| formula | case | theory | remark | ΔG_rxn at 25 °C [kJ/mol] |
|---|---|---|---|---|
| the aqueous reaction Si(NH2)3(N(CH3)2) + HF → CH3(NHCH3) + SiF(NH2)3 | undissociated molecules at 1 mol/L in pure water, no explicit solvent | DLPNO-CCSD(T)/CBS//B3LYP-D4 plus ωB97M-V/SMD solvation | checked against only a few measurements; the continuum hydrates HF too weakly | -112.0 |